DFT results

Within DFT (r2SCAN), CuAsP [P21/c] is found to have a P–P nearest-neighbor distance of 2.21 Å, a distance between the nearest copper and phosphorus atoms of 2.23 Å and a distance between the nearest arsenic and phosphorus atoms of 2.33 Å. CrN2Se2 [C2/m] was studied in r2SCAN+rVV10, where its N–N nearest-neighbor distance equals 1.09 Å and its distance between the nearest chromium and selenium atoms equals 2.48 Å.